Computed values

## Cd4MgSSe4 (Imm2)
r²SCAN results
remark: without LO-TO splitting
highest zone-center phonon: 323 cm-1